DFT results

monoclinic AlCs2OHF5 in C2/m / HSE / calculated band gap: 6.1 eV
sulvanite-type VCu3Se4 / HSE / calculated band gap: 1.7 eV
tetragonal GaLiAs4 in P41 / r2SCANh / calculated band gap: 1.7 eV
monoclinic BeLiN in P21/c / HSE / calculated band gap: 4.0 eV
monoclinic InZnCdSbTe2 in Cm / DD-r2SCANH with spin-orbit coupling / calculated band gap: 1.2 eV
rhombohedral VAlAs2O6 in R3 / r2SCAN+rVV10 / calculated band gap: 1.0 eV
tetragonal Cu3K2Se3 in P4/nmm / r2SCAN+rVV10 / calculated band gap: 0.0 eV
FeIrSb5Te in C2/m / HSE / calculated band gap: 0.5 eV
trigonal V2Ga2PtTe7 in P3m1 / r2SCAN+D4 / calculated band gap: 0.2 eV
CaScInO4 in Pnma / HSE / calculated band gap: 4.7 eV
monoclinic CrPb3O6 in P21 / HSE / calculated band gap: 2.7 eV
tetragonal BiMgNa in P4/nmm / r2SCAN+rVV10 / calculated band gap: 0.7 eV
ZnVN2 in I-42d / HSE / calculated band gap: 0.7 eV
tetragonal MnLiN2 in I-42d / r²SCAN / calculated band gap: 0.0 eV
Li3Zn5Al3 in P3m1 / r²SCAN / calculated band gap: 0.0 eV
monoclinic SnF3 in C2/c / HSE / calculated band gap: 5.0 eV
orthorhombic Ac2O3 in Cmcm / HSE / calculated band gap: 4.8 eV
hexagonal VMg2N2F in P63/mmc / HSE / calculated band gap: 1.3 eV
orthorhombic NaLiMgO4 in Imma / r2SCANh / calculated band gap: 3.0 eV
In2PTe in P-3m1 / HSE / calculated band gap: 1.2 eV
orthorhombic AlN in Pbam / HSE / calculated band gap: 5.5 eV [lab value: AlN (hexagonal, P63mc): band gap 6.28 eV (0 K)]
monoclinic GaSiO2N in C2/m / HSE / calculated band gap: 5.1 eV
tetragonal CdP2 in P43212 / HSE / calculated band gap: 0.1 eV [lab value: CdP2 (phase not stated): band gap 2.02 eV]
monoclinic CuPbTlGeO4 in P21/c / r2SCAN+U / calculated band gap: 2.2 eV